- geikielite (MgTiO$_3$) (R-3, #148), Cr substituting for Ti, 1-in-8 replacement: r2SCAN+rVV10 substitution energy E$_{sub}$ 4.06 eV
- HfWO4 (P4/nmm): DFT (r2SCAN) V/N 10.3 Å^3/atom